{"formula": "spinel ZnSc₂O₄", "case": "zinc-on-scandium antisite", "xc": "HSE06 hybrid DFT", "remark": "further charges may be stable", "transition level ε(0/1-) measured from the VBM [eV]": 0.72, "transition level ε(0/1-) measured down from the CBM [eV]": 4.16}